Simulation summary

the gas-phase dissociative electron attachment e⁻ + MgCp2(OH2) → MgCp(OH2)⁻ (as loosely held pieces) + Cp by PBE0-D3(BJ)//ωB97X-D3(BJ) (remark: not checked against measurements) -> thermochemical threshold energy at 0 K 2.31 eV